Calculated properties

| Crystal | Space group | Theory | Result |
|---|---|---|---|
| InYSn2 | P4/mmm | LDA | density of states within about 0.2 eV of the Fermi level 0.415 states/eV per atom |
| Y4Sb2S3 | P-3m1 | HSE06+D3(BJ) | theoretical band gap 0.00 eV |
| Mg2PtZn | P6_3/mmc | PBEsol | lowest optical phonon at the zone centre (negative if imaginary) 62.91 cm⁻¹ |
| PbSi2Ge2 | Cm | PET-MAD-S 1.6 (machine-learned potential) | shear modulus (Hill average) 35.16 GPa; Young's modulus (Hill average) 88.97 GPa; Poisson's ratio (Hill average) 0.265; longitudinal speed of sound in a polycrystal 4.492 km/s; transverse speed of sound in a polycrystal 2.538 km/s; elastic Debye temperature 287.9 K |